Simulation summary

Compound	System	Method	Remark	Result
thermal ALD of ZrSi2 on Si-terminated ZrSi2(021) (axes c < a < b) from ZrCpCl3, then SiHCl3, then H2	doses: 10 Pa for 2 s then 100 Pa for 10 s then 100 Pa for 10 s, with 5 s purges	a mean-field microkinetic model on rev-vdW-DF2 (worse than guessing on published processes)	this model missed its lab check; the model has no sink for the precursor's carbon, so any that stays limits growth; some by-products' volatility is assumed; saturation is unsure, as dense layers rebuild the surface; etching; that may be false, as this functional puts deposition too far uphill; the amount may depend on the film's assumed reach	net Si growth per cycle (300 °C) -6.2 atoms/nm²; net Zr growth per cycle (300 °C) -3.1 atoms/nm²
thermal ALD of TiSi2 on Si-terminated C49-TiSi2(021) (axes a < c < b) from TiCpCl3, then SiCl4, then H2	doses: 10 Pa for 2 s then 100 Pa for 10 s then 100 Pa for 10 s, with 5 s purges	a mean-field microkinetic model on optB88-vdW//rev-vdW-DF2 (worse than guessing on published processes)	this model missed its lab check; the model has no sink for the precursor's carbon, so any that stays limits growth; no growth of TiSi2, with solid TiC favoured; that may be false, as this functional puts deposition too far uphill; not yet steady	net Si growth per cycle (400 °C) 0.00 atoms/nm²; net Ti growth per cycle (400 °C) 0.00 atoms/nm²